Formula, Symmetry, Functional, Bulk modulus [GPa], experiment
NaLiZnSnSe4, "Pc, monoclinic", PBEsol, 31, -
Ca4Ni3PtGa2, "Cm, monoclinic", PET-OMat-S (machine-learned potential), 63, -
B1 quicklime, -, AFQMC, 115, "bulk modulus 112 GPa (300 K, adiabatic)"
MoZr3STe7, P3m1, rVV10, 32, -
Zr4B2TeSe, P-6m2, PBEsol, 135, -
YCuAl5, "P4/mmm, tetragonal", HSEsol, 87, -
W2AlInO8, Cm, HISS, 248, -
FrScTe2, "P63/mmc, hexagonal", HSE06, 31, -